Relaxed structures from a DFT study of Ti on In's site at the P core of the 30° Shockley partial in InP (F-43m)

They can include metastable forms and reference structures, such as a clean host or a free molecule. Learned potentials proposed many of the starting structures, and made any amorphous part.

The defect in the dipole's cell (In287P288Ti, charge +1), relaxed in r2SCAN:
576
Lattice="22.3452 -20.4671 0.9988 21.172 20.4671 -0.9253 0 0 16.707" pbc="T T T"
P 13.01 9.776 -0.403
In 15.436 10.622 -0.278
In 29.915 10.677 -0.338
P 15.468 13.19 -0.258
P 17.894 6.381 -0.226
P 25.146 6.381 -0.186
In 20.31 7.226 -0.187
In 27.544 7.243 -0.244
P 20.29 9.783 -0.205
P 27.522 9.793 -0.249
In 22.703 10.636 -0.198
P 22.714 13.192 -0.162
In 17.895 14.037 -0.176
In 25.124 14.055 -0.194
P 22.81 2.969 -0.101
In 25.207 3.828 -0.122
P 17.965 16.599 -0.088
P 25.168 16.607 -0.111
In 20.396 17.467 -0.059
In 22.935 0.416 0.035
In 13.477 -2.98 0.264
In 27.992 -2.996 0.251
P 30.528 -7.245 0.399
P 32.969 -3.76 0.388
In 11.158 -6.433 0.463
In 32.945 -6.354 0.493
P 11.133 -3.907 0.49
P 8.746 -7.254 0.628
In 6.398 -2.966 0.765
In 35.413 -2.973 0.833
P 6.514 -0.42 0.958
In 4.154 0.439 0.973
P 42.934 -0.44 1.098
In 40.548 0.43 1.149
P 35.644 -0.419 1.238
P 4.424 2.989 1.25
In 6.885 3.79 1.34
P 6.932 6.361 1.432
In 35.961 3.923 1.505
P 35.978 6.459 1.551
In 9.372 7.169 1.609
P 11.884 2.906 1.738
P 33.547 3.154 1.722
In 31.142 7.308 1.708
P 31.133 9.847 1.732
In 11.796 10.648 1.667
P 9.779 -0.589 1.795
P 14.245 6.374 1.767
P 28.763 6.401 1.838
P 16.656 9.785 1.822
In 26.31 10.635 1.847
In 14.284 3.81 1.851
In 28.802 3.85 1.904
P 21.523 6.373 1.908
In 16.666 7.222 1.852
In 23.93 7.226 1.902
P 23.904 9.779 1.888
In 19.077 10.631 1.88
P 19.098 13.192 1.914
P 26.306 13.183 1.884
In 21.517 14.048 1.933
P 19.176 2.974 1.956
P 26.421 2.97 1.97
In 21.586 3.818 1.976
P 21.577 16.607 2.024
In 23.997 17.477 1.997
P 31.308 -0.456 2.078
P 16.881 -0.422 2.127
P 24.176 -0.445 2.119
In 12.047 0.354 2.122
In 19.294 0.422 2.108
In 26.566 0.419 2.095
In 33.543 0.675 2.143
In 21.947 -16.618 2.247
P 19.53 -17.48 2.286
P 22.009 -14.06 2.335
In 24.43 -13.213 2.346
In 21.995 -6.391 2.339
P 21.928 -3.837 2.261
In 17.069 -2.971 2.279
In 24.337 -2.997 2.276
In 17.216 -13.173 2.391
P 24.448 -10.653 2.374
P 17.206 -10.625 2.419
In 19.616 -9.784 2.373
In 26.871 -9.819 2.423
P 26.859 -7.254 2.39
P 19.584 -7.232 2.351
In 14.735 -6.369 2.428
P 14.671 -3.814 2.372
P 29.237 -3.845 2.37
In 31.659 -2.993 2.427
In 12.367 -9.771 2.548
In 29.28 -6.413 2.467
P 31.733 -10.712 2.561
P 12.337 -7.223 2.574
P 34.164 -7.236 2.606
In 9.91 -2.956 2.568
In 7.534 -6.425 2.732
In 36.6 -6.42 2.821
P 7.548 -3.893 2.818
P 36.66 -3.851 2.904
In 39.111 -3.02 3.007
P 2.994 -0.429 3.084
In 0.603 0.432 3.144
In 7.884 0.403 3.067
P 39.358 -0.465 3.226
In 36.999 0.414 3.3
P 8.109 2.949 3.453
P 37.115 2.978 3.553
P 10.587 6.306 3.734
In 34.777 7.299 3.651
In 10.57 3.717 3.753
In 32.342 4.011 3.814
P 32.349 6.527 3.799
In 13 7.203 3.836
P 13.009 9.781 3.776
In 29.925 10.663 3.84
In 27.549 7.246 3.93
P 27.524 9.795 3.926
In 15.433 10.628 3.901
P 15.461 13.197 3.923
P 15.525 2.967 3.97
P 30.017 2.986 3.984
In 17.944 3.816 4.029
P 17.888 6.374 3.953
P 25.151 6.378 3.988
In 20.304 7.222 3.99
P 20.287 9.78 3.971
In 22.7 10.634 3.979
P 22.713 13.192 4.016
In 17.889 14.036 4.005
In 25.123 14.053 3.984
P 22.813 2.968 4.071
In 25.208 3.825 4.052
P 17.95 16.598 4.101
P 25.171 16.61 4.075
In 20.378 17.464 4.121
P 27.734 -0.46 4.218
P 20.561 -0.434 4.185
In 15.642 0.417 4.215
In 22.959 0.416 4.192
In 30.093 0.425 4.161
P 23.135 -17.476 4.333
In 25.565 -16.621 4.34
In 20.706 -2.985 4.337
P 13.222 -0.43 4.318
In 18.346 -16.61 4.386
P 25.634 -14.061 4.437
In 20.81 -13.201 4.428
P 23.21 -7.243 4.434
In 18.371 -6.383 4.437
P 25.566 -3.852 4.383
P 18.305 -3.831 4.357
In 27.98 -3.009 4.432
P 18.396 -14.054 4.466
In 28.065 -13.228 4.506
P 28.092 -10.66 4.523
P 20.817 -10.644 4.458
In 16 -9.777 4.513
In 23.234 -9.801 4.459
P 15.967 -7.229 4.496
In 25.629 -6.411 4.467
In 13.457 -2.972 4.466
P 13.597 -10.632 4.6
In 30.522 -9.825 4.629
P 30.53 -7.243 4.573
P 32.982 -3.761 4.564
In 11.115 -6.353 4.668
In 32.95 -6.356 4.669
P 11.056 -3.787 4.703
P 8.735 -7.261 4.807
In 6.416 -3.008 4.936
In 35.442 -3.008 4.994
P 6.637 -0.449 5.131
In 4.235 0.434 5.175
P 42.888 -0.441 5.282
In 33.544 0.67 5.326
P 35.78 -0.467 5.389
In 40.506 0.434 5.351
P 4.429 2.989 5.43
In 6.871 3.83 5.511
P 6.926 6.391 5.611
In 35.974 3.921 5.652
P 35.981 6.457 5.722
In 9.364 7.195 5.79
In 11.796 10.656 5.845
P 11.834 2.88 5.925
P 33.568 3.132 5.859
P 14.23 6.353 5.946
In 31.137 7.304 5.912
P 31.133 9.838 5.919
In 14.264 3.784 6.03
P 28.757 6.398 6.015
In 16.654 7.21 6.027
P 16.65 9.774 5.996
In 26.31 10.629 6.023
P 19.192 2.975 6.127
P 26.416 2.967 6.147
In 21.597 3.823 6.15
In 28.796 3.848 6.058
P 21.528 6.377 6.083
In 23.935 7.226 6.075
P 23.904 9.778 6.064
In 19.072 10.622 6.056
P 19.095 13.183 6.089
P 26.3 13.178 6.065
In 21.511 14.042 6.11
P 31.433 -0.411 6.229
P 21.566 16.601 6.197
In 23.979 17.476 6.173
P 16.973 -0.436 6.258
P 24.157 -0.447 6.305
In 19.361 0.425 6.261
In 26.544 0.416 6.297
In 21.938 -16.614 6.426
P 21.923 -3.837 6.439
In 17.099 -2.985 6.442
P 19.519 -17.477 6.466
P 22.005 -14.056 6.511
In 24.426 -13.205 6.523
In 19.616 -9.785 6.549
P 19.582 -7.231 6.528
In 21.993 -6.392 6.516
P 14.712 -3.855 6.516
P 29.253 -3.831 6.543
In 24.334 -2.999 6.454
In 12.094 0.382 6.52
In 17.217 -13.172 6.565
P 17.204 -10.623 6.597
P 24.448 -10.645 6.551
In 26.873 -9.811 6.603
P 26.865 -7.246 6.567
In 14.758 -6.404 6.592
In 29.288 -6.402 6.642
In 31.674 -2.957 6.592
P 31.73 -10.692 6.742
In 12.379 -9.821 6.695
P 12.366 -7.284 6.687
P 34.164 -7.229 6.786
In 7.531 -6.447 6.916
In 9.928 -3.103 6.917
In 36.597 -6.412 7.007
P 7.527 -3.906 7.022
P 36.646 -3.842 7.103
In 39.093 -3.001 7.191
P 2.971 -0.429 7.229
In 0.589 0.437 7.293
In 7.658 0.433 7.315
P 39.279 -0.439 7.425
In 36.904 0.479 7.531
P 8.082 2.958 7.616
P 37.096 3.021 7.74
P 9.928 -0.633 7.762
In 34.773 7.284 7.829
In 10.556 3.728 7.945
P 10.575 6.313 7.91
In 32.348 3.912 7.972
P 32.363 6.454 7.971
In 12.995 7.203 8.012
P 13.007 9.78 7.952
In 29.911 10.649 8.02
P 15.558 2.973 8.137
P 17.897 6.387 8.127
In 27.542 7.233 8.11
P 20.287 9.783 8.148
P 27.516 9.781 8.104
In 15.434 10.623 8.076
P 15.465 13.191 8.096
P 22.813 2.967 8.25
P 29.997 3.001 8.156
In 17.968 3.834 8.197
In 25.209 3.825 8.231
P 25.143 6.376 8.166
In 20.314 7.227 8.166
In 22.7 10.631 8.156
P 22.703 13.186 8.194
In 17.892 14.036 8.178
In 25.111 14.04 8.164
In 30.177 0.465 8.287
P 17.957 16.598 8.267
P 25.132 16.592 8.251
In 20.384 17.467 8.299
P 20.551 -0.433 8.381
P 27.799 -0.445 8.38
In 15.857 0.438 8.362
In 22.948 0.414 8.38
P 23.131 -17.474 8.507
In 25.559 -16.615 8.516
P 18.304 -3.833 8.542
In 20.706 -2.985 8.518
P 13.521 -0.485 8.456
In 18.342 -16.604 8.568
P 25.629 -14.056 8.612
P 18.394 -14.048 8.644
In 20.809 -13.198 8.607
P 20.819 -10.641 8.636
In 23.235 -9.798 8.637
P 23.214 -7.239 8.611
In 18.37 -6.387 8.617
In 25.633 -6.404 8.644
P 25.574 -3.844 8.558
In 13.547 -3.038 8.629
In 27.989 -2.998 8.603
In 28.059 -13.225 8.694
P 28.09 -10.658 8.705
In 15.993 -9.785 8.695
P 15.963 -7.233 8.685
P 32.969 -3.756 8.742
P 13.587 -10.641 8.781
In 30.517 -9.817 8.812
P 30.527 -7.238 8.753
In 11.181 -6.569 8.822
In 32.946 -6.35 8.847
P 11.231 -4.059 8.838
P 8.742 -7.283 8.984
In 6.355 -3.005 9.121
In 35.414 -2.971 9.186
P 6.398 -0.45 9.322
In 4.064 0.46 9.376
P 42.917 -0.439 9.455
In 40.535 0.432 9.503
P 35.645 -0.416 9.589
P 4.406 2.999 9.613
In 6.865 3.812 9.7
P 6.921 6.376 9.795
In 35.96 3.922 9.86
P 35.977 6.458 9.908
P 9.98 -0.651 10.013
In 9.358 7.192 9.972
In 11.795 10.652 10.022
P 11.9 2.918 10.071
P 33.546 3.153 10.076
P 14.249 6.378 10.117
In 31.141 7.295 10.064
P 31.136 9.831 10.09
In 14.309 3.819 10.195
P 28.76 6.394 10.193
In 16.67 7.226 10.204
P 16.656 9.787 10.175
P 23.908 9.783 10.242
In 19.077 10.632 10.235
In 26.314 10.637 10.2
P 26.314 13.187 10.236
P 19.193 2.978 10.306
P 26.42 2.967 10.325
In 21.599 3.826 10.328
In 28.802 3.844 10.259
P 21.529 6.38 10.261
In 23.936 7.23 10.256
P 19.094 13.191 10.269
In 21.512 14.045 10.291
P 31.306 -0.455 10.432
In 26.565 0.416 10.45
P 21.564 16.603 10.381
In 23.979 17.473 10.364
P 16.982 -0.431 10.496
P 24.175 -0.444 10.476
In 12.251 0.402 10.466
In 19.371 0.429 10.475
In 33.543 0.675 10.497
P 19.522 -17.478 10.641
In 21.938 -16.614 10.605
P 21.929 -3.835 10.617
In 17.116 -2.983 10.636
In 24.339 -2.997 10.631
P 22.004 -14.056 10.69
In 17.214 -13.174 10.745
In 24.425 -13.209 10.705
P 24.444 -10.649 10.73
In 19.616 -9.785 10.727
P 26.856 -7.251 10.748
P 19.585 -7.232 10.707
In 21.996 -6.391 10.693
P 14.725 -3.843 10.741
P 29.235 -3.843 10.724
P 17.204 -10.626 10.776
In 26.868 -9.815 10.786
In 14.763 -6.399 10.787
In 29.278 -6.411 10.823
In 9.98 -3.119 10.834
In 31.657 -2.992 10.78
P 31.727 -10.695 10.92
In 12.389 -9.841 10.901
P 12.385 -7.308 10.92
P 34.163 -7.233 10.961
In 7.545 -6.425 11.085
In 36.598 -6.419 11.176
P 7.568 -3.88 11.158
P 36.657 -3.85 11.259
In 7.841 0.382 11.282
In 39.107 -3.019 11.363
P 2.94 -0.436 11.466
In 0.562 0.437 11.512
P 39.353 -0.463 11.583
In 36.995 0.416 11.656
P 8.145 2.908 11.765
P 37.111 2.98 11.911
In 34.78 7.291 12.017
In 10.594 3.723 12.094
P 10.587 6.307 12.079
P 13.009 9.778 12.13
In 32.342 4.009 12.171
P 32.35 6.524 12.157
In 13.003 7.2 12.187
In 29.925 10.664 12.193
P 15.547 2.972 12.315
P 30.017 2.985 12.34
P 17.896 6.381 12.304
P 25.153 6.381 12.343
In 20.312 7.228 12.344
In 27.55 7.248 12.285
P 20.292 9.785 12.324
P 27.526 9.796 12.281
In 15.433 10.627 12.255
In 22.706 10.64 12.333
P 15.459 13.195 12.277
In 25.134 14.06 12.338
P 22.816 2.971 12.427
In 17.963 3.825 12.378
In 25.211 3.828 12.407
P 22.722 13.196 12.369
In 17.887 14.035 12.361
P 25.194 16.615 12.419
In 30.092 0.424 12.516
P 17.946 16.597 12.457
In 20.374 17.462 12.481
P 27.733 -0.46 12.575
P 20.581 -0.432 12.57
In 15.736 0.426 12.552
In 22.974 0.42 12.559
P 23.126 -17.473 12.69
In 18.341 -16.609 12.743
In 25.557 -16.618 12.709
P 18.319 -3.835 12.729
P 25.564 -3.849 12.74
In 20.718 -2.985 12.7
P 13.312 -0.418 12.664
P 18.393 -14.052 12.823
P 25.628 -14.059 12.796
In 20.807 -13.199 12.785
P 20.814 -10.642 12.815
In 23.231 -9.799 12.815
P 23.208 -7.241 12.791
In 18.378 -6.387 12.799
In 25.627 -6.408 12.824
In 13.483 -3.002 12.811
In 27.979 -3.008 12.787
In 28.063 -13.236 12.881
P 28.091 -10.666 12.884
In 16.002 -9.783 12.876
P 15.975 -7.235 12.869
P 30.528 -7.242 12.93
P 32.98 -3.761 12.919
P 13.601 -10.642 12.98
In 30.517 -9.822 12.992
In 11.152 -6.432 12.983
In 32.948 -6.356 13.024
P 11.116 -3.886 12.969
P 8.746 -7.26 13.158
In 6.434 -2.966 13.284
In 35.44 -3.008 13.35
P 6.682 -0.422 13.447
In 4.268 0.418 13.507
P 35.779 -0.467 13.745
P 42.872 -0.444 13.652
In 40.495 0.434 13.713
In 33.544 0.669 13.682
P 4.444 2.976 13.778
In 6.906 3.759 13.864
In 35.973 3.922 14.013
P 6.94 6.338 13.962
P 35.981 6.458 14.09
In 9.368 7.176 14.148
P 11.868 2.824 14.233
P 33.567 3.132 14.215
In 11.795 10.65 14.199
P 14.234 6.348 14.296
In 31.139 7.311 14.267
P 16.652 9.773 14.349
P 31.134 9.847 14.274
In 14.289 3.781 14.384
In 28.797 3.852 14.413
P 21.532 6.381 14.438
P 28.759 6.402 14.37
In 16.659 7.208 14.38
In 23.939 7.234 14.43
P 23.914 9.789 14.418
In 19.074 10.623 14.41
In 26.321 10.649 14.377
P 19.099 13.184 14.442
P 26.326 13.201 14.415
P 19.191 2.979 14.484
P 26.417 2.97 14.503
In 21.598 3.827 14.505
In 21.517 14.044 14.463
P 21.581 16.602 14.548
In 23.999 17.477 14.52
P 10.095 -0.521 14.643
P 16.958 -0.429 14.645
P 31.433 -0.411 14.583
Ti 12.156 0.421 14.64
In 19.35 0.429 14.634
P 24.161 -0.445 14.673
In 26.547 0.419 14.657
P 19.516 -17.477 14.822
In 21.934 -16.613 14.785
P 21.926 -3.836 14.804
In 17.094 -2.979 14.802
In 24.335 -2.997 14.814
P 22.003 -14.055 14.867
In 17.217 -13.171 14.924
In 24.423 -13.204 14.882
P 24.447 -10.645 14.906
In 19.615 -9.784 14.909
P 19.582 -7.231 14.893
P 26.864 -7.247 14.922
In 21.994 -6.391 14.876
P 14.701 -3.836 14.893
P 29.253 -3.831 14.898
In 31.673 -2.958 14.947
P 17.204 -10.623 14.961
In 26.872 -9.812 14.961
In 14.753 -6.388 14.954
In 29.286 -6.402 14.999
P 31.73 -10.708 15.096
In 12.376 -9.799 15.066
P 12.359 -7.258 15.066
P 34.162 -7.235 15.14
In 9.99 -3.023 15.117
In 7.556 -6.394 15.265
In 36.595 -6.415 15.361
P 7.582 -3.847 15.357
P 36.645 -3.844 15.457
In 39.092 -3.003 15.548
P 2.991 -0.431 15.564
In 0.609 0.436 15.643
In 7.923 0.362 15.679
P 39.277 -0.442 15.787
In 36.903 0.477 15.89
P 8.136 2.92 15.978
P 37.098 3.018 16.096
In 34.768 7.304 16.191
In 10.595 3.683 16.301
In 32.349 3.918 16.327
P 10.596 6.28 16.251
P 32.363 6.461 16.326
In 13.002 7.198 16.366
P 15.545 2.971 16.5
P 29.999 3.005 16.51
In 30.18 0.469 16.642
In 17.956 3.825 16.555
P 13.293 -0.428 16.668
P 20.535 -0.432 16.748
P 27.804 -0.443 16.736
In 15.698 0.416 16.697
P 23.142 -17.475 16.856
In 18.343 -16.606 16.924
In 25.575 -16.623 16.865
P 18.29 -3.826 16.906
P 25.577 -3.843 16.914
In 20.695 -2.984 16.877
P 18.396 -14.051 17.001
P 25.636 -14.063 16.961
In 20.81 -13.199 16.963
In 28.072 -13.245 17.037
P 20.821 -10.643 16.991
In 23.236 -9.798 16.992
P 15.953 -7.223 17.047
P 23.216 -7.24 16.967
In 18.361 -6.38 16.977
In 25.634 -6.404 16.998
P 28.094 -10.673 17.053
In 15.988 -9.774 17.053
P 13.579 -10.617 17.153
In 30.519 -9.827 17.164
